crystal  space group  functional  result
Y2HgO4  C2/m  DFT (r2SCAN)  minimum mercury–oxygen bond distance d_min 1.99 Å; minimum yttrium–oxygen bond distance d_min 2.21 Å
Cu3B6O12·H2O  Fdd2  DFT (r2SCAN)  minimum hydrogen–oxygen bond distance d_min 0.96 Å; minimum boron–oxygen bond distance d_min 1.46 Å; minimum copper–oxygen bond distance d_min 1.90 Å
Bi3Ga3Zr10  P-62m  DFT (r2SCAN)  nearest-neighbour spacing d(Zr–Zr) 2.75 Å; minimum zirconium–gallium bond distance d_min 2.84 Å; minimum zirconium–bismuth bond distance d_min 2.92 Å
Cr3AgO9  C2221  r2SCAN+U  minimum chromium–oxygen bond distance d_min 1.58 Å; minimum silver–oxygen bond distance d_min 2.28 Å
CsRbZn2As2  P-3m1  r2SCAN+rVV10  minimum zinc–arsenic bond distance d_min 2.44 Å; minimum rubidium–zinc bond distance d_min 3.64 Å; minimum cesium–arsenic bond distance d_min 3.80 Å
Ba2LiNaCl6  P21/c  r2SCAN+rVV10  minimum lithium–chlorine bond distance d_min 2.44 Å; minimum sodium–chlorine bond distance d_min 2.65 Å; minimum barium–chlorine bond distance d_min 3.07 Å
CuRhTi6  I4/mmm  DFT (r2SCAN)  minimum titanium–copper bond distance d_min 2.67 Å; minimum titanium–rhodium bond distance d_min 2.67 Å; nearest-neighbour spacing d(Ti–Ti) 2.82 Å
PuNa2Br5  Cmcm  r2SCAN+U  minimum plutonium–bromine bond distance d_min 2.80 Å; minimum sodium–bromine bond distance d_min 2.90 Å
V3K2Br8  C2/m  r2SCAN+U+rVV10  minimum vanadium–bromine bond distance d_min 2.63 Å; minimum potassium–bromine bond distance d_min 3.17 Å
SrFeCmRuO6  Pc  r2SCAN+U  minimum ruthenium–oxygen bond distance d_min 1.95 Å; minimum iron–oxygen bond distance d_min 2.00 Å; Cm–O nearest-neighbor distance 2.34 Å; minimum strontium–oxygen bond distance d_min 2.44 Å
Pu3YBa4O12  P-1  r2SCAN+U  minimum plutonium–oxygen bond distance d_min 2.12 Å; minimum yttrium–oxygen bond distance d_min 2.25 Å; minimum barium–oxygen bond distance d_min 2.79 Å
Bi2LiRb5  P63/mmc  r2SCAN+rVV10  minimum lithium–bismuth bond distance d_min 2.67 Å; minimum rubidium–bismuth bond distance d_min 3.69 Å; minimum rubidium–lithium bond distance d_min 3.69 Å
Cs2KYbBr6  Fm-3m  r2SCAN+rVV10  minimum ytterbium–bromine bond distance d_min 2.73 Å; minimum potassium–bromine bond distance d_min 3.05 Å; minimum cesium–bromine bond distance d_min 4.09 Å
RhGeTe  P21/c  DFT (r2SCAN)  minimum rhodium–germanium bond distance d_min 2.45 Å; minimum rhodium–tellurium bond distance d_min 2.68 Å
ScAl2Ge  I4/mmm  DFT (r2SCAN)  nearest-neighbour spacing d(Al–Al) 2.74 Å; minimum scandium–germanium bond distance d_min 2.74 Å
HfSnP2O8  C2/m  DFT (r2SCAN)  minimum phosphorus–oxygen bond distance d_min 1.50 Å; minimum hafnium–oxygen bond distance d_min 2.02 Å; minimum tin–oxygen bond distance d_min 2.46 Å
LaCaN  P3m1  r2SCAN+rVV10  minimum calcium–nitrogen bond distance d_min 2.29 Å; minimum lanthanum–nitrogen bond distance d_min 2.39 Å
TiInS2  P3m1  r2SCAN+rVV10  minimum titanium–sulfur bond distance d_min 2.42 Å; minimum indium–sulfur bond distance d_min 2.80 Å
Gd3Ni13B2  P6/mmm  DFT (r2SCAN)  minimum nickel–boron bond distance d_min 2.03 Å; nearest-neighbour spacing d(Ni–Ni) 2.41 Å; minimum gadolinium–boron bond distance d_min 2.85 Å; minimum gadolinium–nickel bond distance d_min 2.85 Å
SnMgK2Te4  I-42m  r2SCAN+rVV10  minimum tin–tellurium bond distance d_min 2.77 Å; minimum magnesium–tellurium bond distance d_min 2.84 Å; minimum potassium–tellurium bond distance d_min 3.64 Å
Zr3Te  P21/m  DFT (r2SCAN)  minimum zirconium–tellurium bond distance d_min 2.99 Å
AlInSr2S5  Cmc21  DFT (r2SCAN)  minimum aluminum–sulfur bond distance d_min 2.21 Å; minimum indium–sulfur bond distance d_min 2.50 Å; minimum strontium–sulfur bond distance d_min 2.97 Å
PbCu2Te2O6Cl2  P21  DFT (r2SCAN)  minimum tellurium–oxygen bond distance d_min 1.88 Å; minimum copper–oxygen bond distance d_min 1.92 Å; minimum copper–chlorine bond distance d_min 2.30 Å; minimum lead–oxygen bond distance d_min 2.47 Å
Fr2N2Br  C2/m  r2SCAN+rVV10  nearest-neighbour spacing d(N–N) 1.17 Å; minimum francium–nitrogen bond distance d_min 3.17 Å; minimum francium–bromine bond distance d_min 3.65 Å